Simulation summary

Crystal	Symmetry	Functional	Remark	Result
Mo4AlSn	I422	HSE06	without LO-TO splitting	highest-frequency Γ mode without LO–TO splitting 453 cm-1
plutonium cobalt carbide (PuCo$_3$C)	#221	PBEsol	-	second-order elastic constant C$_{44}$ 6.15 GPa; highest spin magnetic moment among all atomic sites 4.287 Bohr magnetons; Voigt-Reuss-Hill Poisson ratio ν$_{VRH}$ 0.462